First-principles data

O'3-NiNaO2, at 600 K / r2SCAN+U / cubic anharmonic force as a percentage of the harmonic force at classical thermal displacements 21 / percentage of the inverse lifetime of heat-carrying phonons due to four-phonon collisions 14 / percentage contribution of tunneling to thermal conductivity 5
orthorhombic GaF3 in Cmcm, no. 63, at 300 K / r²SCAN / κ_L along a in a single 100 nm grain 4.1 W/m·K / lattice thermal conductivity along the b axis within a single 100 nm grain 3.6 W/m·K / phonon thermal conductivity in the c direction inside one 100 nm grain 5.2 W/m·K
monoclinic RuInCa2O6 in P21/c, no. 14 / r²SCAN / mean on-site force constant Φ_ii of Ca 122 N/m / mean on-site force constant Φ_ii of In 270 N/m / mean on-site force constant Φ_ii of Ru 548 N/m / mean on-site force constant Φ_ii of O 183 N/m
tetragonal Tl5Se2Br in I4/mcm, no. 140 / r2SCAN+rVV10 (remark: without LO-TO splitting) / highest Γ-point phonon frequency 130 cm⁻¹
zinc-blende InN, valence-band holes / r2SCAN+SOC (remark: The undoped crystal's own electrons and holes change the coefficient by 10 μV/K or more up to 10²⁰ per cm³ at 300 K, up to 10²⁰ at 600 K and up to 10²⁰ at 900 K, and the second set's often at heavier doping and lower temperature too. Those values, of which some even have their sign reversed, hang on the gap, and on giving electrons and holes the same relaxation time. r2SCAN can close a real gap. HSE06 gives these bands a gap of 0.48 eV) / Seebeck coefficient at room temperature and a carrier concentration of 1e+18 cm⁻³ -37 μV K⁻¹ / Seebeck coefficient at room temperature and a carrier concentration of 1e+19 cm⁻³ 131 μV K⁻¹ / Seebeck coefficient at room temperature and a carrier concentration of 1e+20 cm⁻³ 221 μV K⁻¹ / Seebeck coefficient at room temperature and a carrier concentration of 1e+21 cm⁻³ 79 μV K⁻¹
monoclinic Be2ZnSe3 in Cc, no. 9 / r²SCAN / elastic modulus c46 -12.5 GPa
P-phase MoCu2S4 / r2SCAN+SOC (remark: The undoped crystal's own electrons and holes change the coefficient by 10 μV/K or more up to 10¹⁸ per cm³ at 900 K, and the second set's often at heavier doping and lower temperature too. Those values hang on the gap, and on giving electrons and holes the same relaxation time. r2SCAN usually makes a gap too narrow. HSE06 gives these bands a gap of 1.82 eV) / intrinsic σ/τ at 600 K 0.00013 ×10¹⁸ per Ω m s / intrinsic σ/τ at 900 K 0.011 ×10¹⁸ per Ω m s
orthorhombic C4H4CuN4O6 in Pmna, no. 53 / r2SCAN+rVV10 and HSE06 / static dielectric constant 4.2
orthorhombic TaAgCs2S4 in Fddd, no. 70, conduction-band electrons / r2SCAN+SOC / Seebeck coefficient at room temperature and a carrier concentration of 1e+18 cm⁻³ -648 μV K⁻¹ / Seebeck coefficient at room temperature and a carrier concentration of 1e+19 cm⁻³ -450 μV K⁻¹ / Seebeck coefficient at room temperature and a carrier concentration of 1e+20 cm⁻³ -259 μV K⁻¹ / Seebeck coefficient at room temperature and a carrier concentration of 1e+21 cm⁻³ -94 μV K⁻¹
monoclinic Mn2Ag2GeS6 in C2/m, no. 12 / r²SCAN / mean on-site force constant Φ_ii of Ag 56 N/m / mean on-site force constant Φ_ii of Mn 139 N/m / mean on-site force constant Φ_ii of Ge 145 N/m / mean on-site force constant Φ_ii of S 119 N/m
MgZnTe2 in Pmn21 / r2SCAN+rVV10 and r2SCAN (remark: signs depend on the cell's orientation) / piezoelectric constant e15 0.06 C/m2 / piezoelectric constant e24 0.06 C/m2 / piezoelectric constant e31 0.05 C/m2 / piezoelectric constant e32 0.08 C/m2 / piezoelectric constant e33 -0.12 C/m2
rhombohedral ordered SrTe0.5Se0.5 in R-3m, no. 166, at 600 K / r2SCAN+rVV10 / lattice thermal conductivity 3.6 W/m·K / lattice thermal conductivity without isotope scattering 3.6 W/m·K / κ_L at 100 nm grain size 2.9 W/m·K / thermal diffusivity due to phonons 2.9 mm²/s / volumetric heat capacity at constant volume 1.23 MJ/(m³ K) / heat-capacity-weighted mean anharmonic linewidth relative to frequency (%) 2.3
monoclinic FeMgGe2O6 in C2/c, no. 15, at 600 K / r2SCAN+U / cubic anharmonic force as a percentage of the harmonic force at classical thermal displacements 22 / percentage of the inverse lifetime of heat-carrying phonons due to four-phonon collisions 7 / percentage contribution of tunneling to thermal conductivity 13
NiFeTeO6 in P42nm / r2SCAN+U / mean on-site force constant Φ_ii of Ni 304 N/m / mean on-site force constant Φ_ii of Fe 241 N/m / mean on-site force constant Φ_ii of Te 581 N/m / mean on-site force constant Φ_ii of O 218 N/m
tetragonal PtFeHf2Sb2 in I-42d, no. 122, at 600 K / r²SCAN / κ_L along a in a single 100 nm grain 3.4 W/m·K / lattice thermal conductivity along the b axis within a single 100 nm grain 3.4 W/m·K / phonon thermal conductivity in the c direction inside one 100 nm grain 3.1 W/m·K
monoclinic SrGe3S4 in Pm, no. 6 / r²SCAN (remark: signs depend on the cell's orientation) / r33 9.34 pm/V / r62 -4.77 pm/V / r23 -4.39 pm/V / r53 -3.91 pm/V / r31 -2.65 pm/V / r51 1.38 pm/V
rhombohedral ScBr3 in R-3, no. 148 / r2SCAN+rVV10 / ΔH_f -1.95 eV atom⁻¹; vs expt.: formation enthalpy = -743.1 kJ/mol, or -1.925 eV/atom (298 K)
orthorhombic W2O8P in P212121, no. 19 / r2SCAN+U / total magnetic moment per atom 0.09 μB/atom
triclinic Tl2SiSe3 in P-1, no. 2 / r²SCAN / temperature derivative of the conduction band minimum energy at room temperature without thermal expansion -0.32 meV/K / zero-point renormalization of the conduction band minimum at fixed lattice parameters -47 meV / conduction band edge shift at room temperature (fixed lattice) -123 meV
monoclinic CsC2AsH6Se2 in C2/c, no. 15 / r²SCAN / frequency of the highest polar LO mode 3131 cm⁻¹
tetragonal Si5H8Cl4 in I-4, no. 82 / r2SCAN+rVV10 / maximum phonon frequency 2258 cm⁻¹ / DOS-weighted average phonon frequency ω_av 695 cm⁻¹ / equivalent Debye temperature for the first phonon frequency moment 1334 K / largest gap in the vibrational density of states (VDOS) 1289 cm⁻¹ / zero-point vibrational energy (ZPVE) 129.3 meV per atom / specific isochoric heat capacity c_v at T = 298 K 0.866 kJ/(kg K)
rhombohedral AlCo5O8 in R-3m, no. 166, at 300 K / r2SCAN+U / lattice thermal conductivity 54 W/m·K / lattice thermal conductivity without isotope scattering 54 W/m·K / κ_L at 100 nm grain size 22 W/m·K / thermal diffusivity due to phonons 18 mm²/s / volumetric heat capacity at constant volume 3.02 MJ/(m³ K) / heat-capacity-weighted mean anharmonic linewidth relative to frequency (%) 0.42
InB5O8(OH)2 in C2, holes / HSE06+SOC (remark: The holes are so heavy that they may hop rather than move in bands, which the calculation assumes) / Seebeck coefficient at room temperature and a carrier concentration of 1e+18 cm⁻³ 786 μV K⁻¹ / Seebeck coefficient at room temperature and a carrier concentration of 1e+19 cm⁻³ 588 μV K⁻¹ / Seebeck coefficient at room temperature and a carrier concentration of 1e+20 cm⁻³ 390 μV K⁻¹ / Seebeck coefficient at room temperature and a carrier concentration of 1e+21 cm⁻³ 192 μV K⁻¹
NiAs-type SnIr / r²SCAN / ħΩ_p 6.5 eV / RMS Fermi speed 0.92 ×10⁶ m/s / total DOS at the Fermi level (both spins) 0.37 per eV per atom / λ 0.35 / transport e-ph coupling strength (λ_tr) 0.36 / phonon energy at 50% of the integrated transport EPC strength λ_tr 9.0 meV
monoclinic SbSeO3F in P21/m, no. 11, valence-band holes / r2SCAN+SOC / Seebeck coefficient at 600 K and a carrier concentration of 1e+18 cm⁻³ 760 μV K⁻¹ / Seebeck coefficient at 600 K and a carrier concentration of 1e+19 cm⁻³ 561 μV K⁻¹ / Seebeck coefficient at 600 K and a carrier concentration of 1e+20 cm⁻³ 365 μV K⁻¹ / Seebeck coefficient at 600 K and a carrier concentration of 1e+21 cm⁻³ 182 μV K⁻¹
monoclinic Cr5NiS8 in P2/m, no. 10 / r²SCAN / vibrational free energy at 50 K 44 meV per atom / vibrational free energy at 100 K 43 meV per atom / vibrational free energy at 200 K 31 meV per atom / vibrational free energy at 298 K 10 meV per atom / vibrational free energy at 600 K -95 meV per atom / vibrational free energy at 1000 K -293 meV per atom
monoclinic H6O2ZrF6 in C2/c, no. 15, conduction-band electrons / HSE06+SOC (remark: The electrons are so heavy that they may hop rather than move in bands, which the calculation assumes) / (S²σ/τ)_max at room temperature 3.6 ×10¹⁰ W/(m K² s) / (S²σ/τ)_max at T = 600 K 3.9 ×10¹⁰ W/(m K² s) / (S²σ/τ)_max at T = 900 K 3.4 ×10¹⁰ W/(m K² s)
rhombohedral La2O3 in R-3c, no. 167, at 300 K / r²SCAN / median mean free path (MFP) of heat-conducting phonons 49 nm / thermal-conductivity-weighted median phonon group velocity 2.4 km s⁻¹ / median τ of heat-carrying phonons 16 ps
orthorhombic Si2CN4 in Aea2, no. 41, conduction-band electrons / HSE06+SOC / Seebeck coefficient at 900 K and a carrier concentration of 1e+18 cm⁻³ -727 μV K⁻¹ / Seebeck coefficient at 900 K and a carrier concentration of 1e+19 cm⁻³ -529 μV K⁻¹ / Seebeck coefficient at 900 K and a carrier concentration of 1e+20 cm⁻³ -334 μV K⁻¹ / Seebeck coefficient at 900 K and a carrier concentration of 1e+21 cm⁻³ -158 μV K⁻¹
trigonal GeSiAsP in P3m1, no. 156 / r2SCAN+rVV10 and r2SCAN / largest longitudinal piezoelectric stress constant 0.15 C/m2 / effective d_33 along the optimum direction 2.6 pC/N / largest piezoelectric shear constant d 5.1 pC/N / hydrostatic charge coefficient d_h (absolute value) 0.9 pC/N / maximum g_33 over all directions 28.2 mV m/N / highest thickness coupling coefficient k_t² 0.1 %
triclinic Ca5Ge3O11 in P-1, no. 2, at 600 K / r²SCAN / cubic anharmonic force as a percentage of the harmonic force at classical thermal displacements 23 / percentage of the inverse lifetime of heat-carrying phonons due to four-phonon collisions 22 / percentage contribution of tunneling to thermal conductivity 59
CsZn4(BO3)3 in P2/c / r²SCAN / ΔH_f -2.14 eV atom⁻¹